Computed values

formula & system & theory & remark & result \\
\hline
amorphous SiOCN containing 11 atomic percent hydrogen (modeled as Si40O40N18C10H14) & reaction Si-N + HF → Si-F + H-N of one molecule with one Si-N bond, at one 1.75 Å bond picked for a low product, with the attacked Si bonded to 2 O and 2 N, and the leaving N to 3 Si at angles of 125° and 126° to the bond, in the product & r2SCAN+rVV10 & the glass is a bond-switching model & interatomic distance from the attacked Si center to the leaving-group N 3.33 Å; distance from the molecule-derived F to the attacked Si site 1.58 Å; internuclear distance r from the transferred H to the F of the attacking molecule 3.32 Å; N···H distance (leaving atom to transferred atom) 1.01 Å \\
a-Si2N2O & reaction Si-N + H2O → Si-OH + H-N of one molecule with one Si-N bond, at one 1.75 Å bond picked as typical, with the attacked Si bonded to 1 O and 3 N, and the leaving N to 3 Si at angles of 87° and 134° to the bond, in the product & r2SCAN+rVV10 & a learned potential made the glass; other bonds change too; the attacked bond doesn't fully break & interatomic distance from the attacked Si center to the leaving-group N 1.90 Å; distance from the molecule-derived O to the attacked Si site 1.85 Å; internuclear distance r from the transferred H to the O of the attacking molecule 2.53 Å; N···H distance (leaving atom to transferred atom) 1.04 Å \\
amorphous SiCN:H dielectric whose H atomic fraction is 39% (represented by Si36N22C28H54) & reaction Si-N + HCl → Si-Cl + H-N of one molecule with one Si-N bond, at one 1.77 Å bond picked as typical, with the attacked Si bonded to 3 N and 1 C, and the leaving N to 3 Si at angles of 118° and 122° to the bond, with the molecule beside it, before it reacts & r2SCAN+rVV10 & the glass is a bond-switching model; the molecule is no longer intact at the start & interatomic distance from the attacked Si center to the leaving-group N 1.93 Å; distance from the molecule-derived Cl to the attacked Si site 3.71 Å; internuclear distance r from the transferred H to the Cl of the attacking molecule 2.16 Å; N···H distance (leaving atom to transferred atom) 1.06 Å \\
amorphous SiCN:H dielectric whose H atomic fraction is 21% (represented by Si46N32C26H28) & reaction Si-N + NH3 → Si-NH2 + H-N of one molecule with one Si-N bond, at one 1.81 Å bond picked as typical, with the attacked Si bonded to 3 N and 1 C, and the leaving N to 3 Si at angles of 113° and 121° to the bond, with the molecule beside it, before it reacts & r2SCAN+rVV10 & the glass is a bond-switching model & interatomic distance from the attacked Si center to the leaving-group N 1.81 Å; distance from the molecule-derived N to the attacked Si site 4.99 Å; internuclear distance r from the transferred H to the N of the attacking molecule 1.01 Å; N···H distance (leaving atom to transferred atom) 4.38 Å \\